amorphous In-Ga-Zn oxide (In:Ga:Zn = 1:3:2), O atom (bonded to 3 Ga; 2.89 Å from the defect) at interstitial H (charge +1; as a hydroxyl; nearest metals Ga at 2.4 Å, Zn at 2.6 Å, Ga at 2.7 Å, Ga at 2.9 Å and Zn at 3.0 Å) by LAK on r2SCAN geometries (remark: such values missed their lab check; a learned potential made the glass) → ¹⁷O quadrupole coupling C_Q (eQV_zz/h) 5.60 MHz
hexagonal lanthanum oxide [P-3m1], complex of a fluorine atom occupying an oxygen lattice site and an oxygen monovacancy (F_O–V_O), charge -3, spin 1, on the O site with 6 La at a mean 2.73 Å and the O site with 4 La at a mean 2.39 Å, about C1 symmetry by PBEsol on HSE06 geometries (remark: the ground state is unsure) → total spin population on the F atoms 0.06 electrons, total spin population on the La atoms 1.35 electrons, total spin population on the O atoms 0.59 electrons
indium phosphide (InP), complex of an indium monovacancy and a hydrogen interstitial defect (V_In–H_i), charge -1, spin 1/2, about Cs symmetry, nucleus: In with 4 P at 2.53 to 2.59 Å, 6.41 Å from the atom with the most spin, mean of 2 alike by HSE06 (remark: the isotropic part lacks core polarization) → A_iso(¹¹⁵In) 31.6 MHz, b(¹¹⁵In) (A∥ = a + 2b) 3.39 MHz
hydrogenated amorphous silicon, with 10% H (modelled as H12Si108), one NH3 molecule, at one cell's bottleneck, in a ring of 16 Si atoms, centred 0.81 Å from the nearest atom of the undisturbed glass, closest contact H to H 1.64 Å, at the transition state by r2SCAN+rVV10 (remark: a learned potential made the glass; for the intact gas, which may also react with the glass) → net molecular charge (Bader) -0.04 e, longest molecular bond length 1.030 Å, Δr_max of the host atoms 1.62 Å, host strain energy 1.63 eV
hydroxylated monoclinic HfO2(001), with 7.6 bridging OH per nm², surface Hf atom (bonded to 6 O, and to F of the adsorbate; 1.2 Å below the adsorbate-free surface's top heavy atom) beside intact adsorbed SiF4, coverage 0.95 per nm² by r2SCAN ΔSCF on r2SCAN+rVV10 geometries (remark: its lab check passed, but had no case like this; its calibration, in a metal, may not carry over; less sure for a transition metal in a compound) → Hf 4f7/2 binding energy (referenced to the vacuum level of the adsorbate-free surface, calibrated to one measured line) 21.76 eV
a-InGaO (In:Ga = 2:1), In atom (bonded to 6 O; 3.12 Å from the defect) at interstitial H (charge +1; as a hydroxyl; nearest metals In at 2.5 Å, In at 2.7 Å, Ga at 2.7 Å, In at 2.7 Å and In at 2.9 Å) by r2SCAN (remark: not checked against measurements; a learned potential made the glass; without the cell's charged background, about 0.2 eV higher per unit of positive charge; with the core hole its sign may differ) → initial-state In 1s core-level binding energy shift relative to the In average in the defect-free film -0.33 eV, initial-state indium 1s core-electron binding energy minus that of the same atom without the defect 0.11 eV
aqueous HF etching of the Hf–O bond of Hf(OH)3-OZr(OH)3 (cluster model of doped/mixed HfO2), 3 further explicit waters, etchant at 1 mol/L, a path on which the metal first binds the new group by ωB97M-V/SMD//B3LYP-D4 (remark: this method missed its lab check; the change with temperature is unreliable; the metal has fewer neighbors than in many solids, so may react far more easily than its film; the metal may hold too few waters; ωB97M-V's barriers on metals are below measured ones; forms with a further bridge, which can be much lower, were left out) → maximum Gibbs energy rise from the reactants or any minimum to a later transition state at 80 °C 54.1 kJ mol⁻¹, log10 of the reaction rate per bond in 1/s from the Eyring equation at 80 °C with 1 M etchant 4.9
missing Si atom close to the Si2N2O/Si(001) heterointerface, 3.5 Å into the Si from interface 2, at a site bonded to 4 Si, Fermi level at the VBM of Si, against Si by HSE06 (remark: one site in one model; includes a wider rearrangement of the stack; not checked against measurements) → defect formation energy in charge state -2 4.36 eV
C on Si's site near the interface of SiO2 on the polar faces of 4H-SiC, 1.3 Å into the amorphous SiO2 from interface 2, the C face, (000-1), of 4H-SiC against SiO2, at a site bonded to 4 O by HISS (remark: one site in one model; includes a wider rearrangement of the stack; involves a charge that breaks a bond of the interface's own; the same calculation in HSE06 missed its lab check) → 0/-2 CTL referenced to the 4H-SiC VBM 2.88 eV
corundum (alumina), complex of a magnesium atom occupying an aluminum lattice site and a nitrogen atom occupying an oxygen lattice site (Mg_Al–N_O), charge +1, C1 symmetry, local vibrational mode: the only one, mainly a stretch of O-N by r2SCAN (remark: its lab check passed, but had no case like this; may lie within the host's longitudinal optical band) → harmonic isotopic frequency shift on replacing ²⁴Mg with ²⁶Mg at the defect's Mg site -0.9 cm⁻¹
pre-reactive complex for the protonolysis reaction RuOF4 + CH3OH → RuO(CH3O)F3 + HF in the gas phase, singlet by PBE0-D3(BJ)//ωB97X-D3(BJ) (remark: not checked against measurements) → enthalpy relative to the separated reactants at 298 K -53.1 kJ mol⁻¹
α-cristobalite SiO2(101) surface with 4.9 NH2 groups per nm², Br atom (no bond to the surface; accepting 2 H bonds from N) of reacted HBr (split into Br (with no bond to the surface) and H (on N)), coverage 0.61 per nm² by HSE06 ΔSCF on r2SCAN+rVV10 geometries (remark: not checked against measurements; one of several forms of this termination; the surface is metastable, as it has a lower form; other products may be lower) → E_B(Br 3d5/2) − E_B(Br 3d5/2, Br bonded to H in HBr gas) -5.97 eV
a-GaZnO (Ga:Zn = 1:2), Ga atom (neighbours O at 1.87, 1.89, 1.95 and 2.12 Å; H at 1.73 Å; nearest metal Zn at 2.69 Å; 1.73 Å from the defect) at an O vacancy holding one H (charge +1; as H on metal; the missing O was bonded to 2 Ga and 1 Zn; nearest metals Zn at 1.9 Å, Ga at 2.0 Å, Ga at 2.4 Å, Zn at 3.2 Å and Ga at 3.3 Å) by r2SCAN (remark: not checked against measurements; a learned potential made the glass; without the cell's charged background, about 0.2 eV higher per unit of positive charge; with the core hole its sign may differ) → initial-state Ga 1s core-level binding energy shift relative to the Ga average in the defect-free film 0.66 eV, initial-state gallium 1s core-electron binding energy minus that of the same atom without the defect 0.46 eV
TaBr5/Si-terminated TaSi2(10-12) with an Ta precoverage of 17.7 nm⁻², 1.53 nm² cell by rev-vdW-DF2 (remark: the surface itself rearranges; an adsorbed state may be short-lived; it may split as it lands; the layer has a lower arrangement that the search missed) → net atoms-in-molecules (AIM) charge of the adsorbate -1.57 e, Δφ on adsorption 0.66 eV, harmonic ν_max of the adsorbate 200 cm⁻¹
gallium nitride (GaN), complex of a beryllium atom occupying a gallium lattice site and a gallium monovacancy (Be_Ga–V_Ga), charge -2, spin 1, about C1 symmetry, nucleus: Ga with 4 N at 1.92 to 1.97 Å, 1.92 Å from the atom with the most spin by r2SCAN on HSE06 geometries → Voronoi atomic spin population ρ -0.006 electrons
gaseous AsH2(NHtBu), name: (tert-butylamino)arsine by binary-encounter-Bethe (BEB) theory on G0W0 levels//ωB97X-D3(BJ) (remark: not checked against measurements) → total electron-impact ionization cross section Q_ion(10 eV) 0.195 Å², total electron-impact ionization cross section Q_ion(12 eV) 0.903 Å², total electron-impact ionization cross section Q_ion(15 eV) 2.98 Å², total electron-impact ionization cross section Q_ion(20 eV) 7.41 Å², total electron-impact ionization cross section Q_ion(30 eV) 13.7 Å², total electron-impact ionization cross section Q_ion(50 eV) 18.4 Å²